SCAN+rVV10 gives monoclinic ordered HfSe<sub>0.5</sub>Te<sub>0.25</sub>S<sub>1.25</sub> (Cm, monoclinic) a calculated band gap of 0.64 eV. DFT-HSE06 predicts that BeHgZn2Se4 (R3m) (+2% uniaxial strain along [0001]) has a calculated band gap of 1.19 eV. DFT-HSE06 predicts that tetragonal Cu2 Ga3 Sc6 Sn1 (I4mm, tetragonal) has a calculated band gap of 0.00 eV. HSE12s gives tetragonal Ca4 S1 Sb2 (I-42d, tetragonal) ((001) in-plane biaxial strain of -0.5%) a calculated band gap of 1.66 eV. DFT-r2SCAN gives tetragonal Ag1 Pt6 Sc1 (P4/mmm, tetragonal) ((001) in-plane biaxial strain of +0.8%) a calculated band gap of 0.00 eV. DFT-HSE06 gives MgLa3S (Pmmm) a calculated band gap of 0.00 eV. DFT-PBEsol predicts that cubic In2 O1 Ti6 (Fm-3m, cubic) (remark: doubtful: the gap is so narrow that the bands may be crossed or inverted) has a calculated band gap of 0.07 eV. DFT-HSE06 gives trigonal Cr2 Mo1 Se4 Te2 (P3m1, trigonal) (pressurized to 4.5 GPa) (remark: not the ground state; doubtful) a calculated band gap of 0.00 eV.